Simulation summary

Formula; Space group; Case; Method; Remark; Result
B2 VRu; Pm-3m; Ge substituting for V, 25% Ge; HSE; doubtful: the cells may be in different spin or electronic states, so their differences needn't come from the stated change; density of states within about 0.4 eV of the Fermi level 0.410 states/eV per atom
Ag6NiF8; R-3, No. 148; neutral He at an interstitial site, 30-site supercell; r²SCAN; -; "density of states within about 0.4 eV of the Fermi level 0.123 states/eV per atom; spin polarisation near the Fermi level -62.07 %; net spin moment of the cell 4 μB; largest spin moment on one atom 1.726 μB"
Ca2RuSi2; C2/m, No. 12; Ga replacing Si (3-fold site), 1 of 12 replaced; GGA-PBEsol; -; density of states within about 0.4 eV of the Fermi level 0.544 states/eV per atom
HfNi6Si4; P-6m2, No. 187; neutral vacant Si site (9-fold site), 33-site supercell; r2SCAN+rVV10; doubtful: the average over energy may be far from the value at the Fermi level itself, and can even change the other way; density of states within about 0.4 eV of the Fermi level 0.488 states/eV per atom
Sn2Si5C; Pm; neutral Si-on-C antisite, 32-atom cell; HSE; -; density of states within about 0.4 eV of the Fermi level 0.137 states/eV per atom
Y2MnIr4Si3; P-4m2, No. 115; -; BEEF-vdW; not the ground state; "density of states within about 0.4 eV of the Fermi level 0.587 states/eV per atom; spin polarisation near the Fermi level -10.94 %; largest spin moment on one atom 3.097 μB"
BaAu6Si8; R-3, No. 148; Ge replacing Si (6-fold site), 1 of 16 replaced; HISS; -; density of states within about 0.4 eV of the Fermi level 0.274 states/eV per atom
Cs2MnFeC6N6; I4/mmm, No. 139; B replacing C, 1 of 12 replaced; rMS-RPBEl; -; "density of states within about 0.4 eV of the Fermi level 0.134 states/eV per atom; spin polarisation near the Fermi level -90.97 %; net spin moment of the cell 3 μB; largest spin moment on one atom 1.658 μB"
La2Pd3InSn4; P-4m2, No. 115; neutral In antisite on the Sn site (site 1 of 3), 30-site supercell; r²SCAN; -; density of states within about 0.4 eV of the Fermi level 0.371 states/eV per atom
C15 TiCo2; Fd-3m; Au substituting for Co, 1 in 16; LDA; -; "density of states within about 0.4 eV of the Fermi level 1.425 states/eV per atom; largest spin moment on one atom 0.001 μB"
SnSi7; P21/m, No. 11; Al replacing Sn, Al doping level: 25%; GGA-PBEsol; -; density of states within about 0.4 eV of the Fermi level 0.100 states/eV per atom
Sc8AgGa2; C2/m, No. 12; neutral vacant Sc site (13-fold site), 33-site supercell; GGA-PBEsol; doubtful: a label or description may not fit the structure that was computed; density of states within about 0.4 eV of the Fermi level 1.272 states/eV per atom
Ti2NAs; P63/mmc, No. 194; neutral vacant N site, 32-site supercell; HSE; -; density of states within about 0.4 eV of the Fermi level 0.368 states/eV per atom
Mn2ZnGa; P4/mmm, No. 123; -; GGA-PBEsol; -; "density of states within about 0.4 eV of the Fermi level 0.577 states/eV per atom; spin polarisation near the Fermi level -27.82 %; largest spin moment on one atom 2.644 μB"
WTi2C2Si; P63/mmc, No. 194; -; r²SCAN; -; density of states within about 0.4 eV of the Fermi level 0.439 states/eV per atom
EuCr2As2; Immm, No. 71; Fe replacing Cr, 1 of 16 replaced; GGA-PBEsol; -; "density of states within about 0.4 eV of the Fermi level 1.517 states/eV per atom; spin polarisation near the Fermi level 1.88 %; net spin moment of the cell 0.432 μB; largest spin moment on one atom 6.758 μB"
CaMgPt2Al2; P-3m1, No. 164; Zn replacing Al, 1 of 12 replaced; GGA-PBEsol; doubtful; density of states within about 0.4 eV of the Fermi level 0.378 states/eV per atom
La3Fe2Sn7; P2/m; Y substituting for La (next to 4 Fe and 10 Sn), 1 in 6; HSE; -; "density of states within about 0.4 eV of the Fermi level 0.412 states/eV per atom; spin polarisation near the Fermi level -34.23 %"
ZrCo3Si2; P6/mmm, No. 191; neutral Co antisite on the Zr site, 36-site supercell; GGA-PBEsol; -; "density of states within about 0.4 eV of the Fermi level 0.723 states/eV per atom; spin polarisation near the Fermi level -10.22 %; net spin moment of the cell 1.718 μB; largest spin moment on one atom 1.480 μB"
diniobium carbide; Pnma, No. 62; Bi replacing Nb (site 2 of 2), 1 of 16 replaced; LDA; -; density of states within about 0.4 eV of the Fermi level 0.470 states/eV per atom
IrRuRh3Pt2; Cm, No. 8; -; r²SCAN; -; "density of states within about 0.4 eV of the Fermi level 1.235 states/eV per atom; shear modulus (Hill average) 161.7 GPa; Young's modulus (Hill average) 411.3 GPa; energy of mixing from Ru2Rh3Pt2 and Ir2Rh3Pt2 in the C2/m structure -4.655 meV/atom; Poisson's ratio (Hill average) 0.272; longitudinal speed of sound in a polycrystal 5.575 km/s"
PdCu2; I4/mmm, No. 139; neutral vacant Cu site, 27-site supercell; optPBE-vdW; -; density of states within about 0.4 eV of the Fermi level 0.352 states/eV per atom
tetragonal spinel ZnV2O4; -; Mn replacing vanadium, 1 of 8 replaced; HSE; doubtful: the cell isn't fully relaxed; "density of states within about 0.4 eV of the Fermi level 0.000 states/eV per atom; net spin moment of the cell 2 μB; largest spin moment on one atom 3.502 μB"
Rb2TiF5; Immm, No. 71; -; GGA-PBEsol; -; "density of states within about 0.4 eV of the Fermi level 0.383 states/eV per atom; spin polarisation near the Fermi level 97.54 %; largest spin moment on one atom 0.695 μB"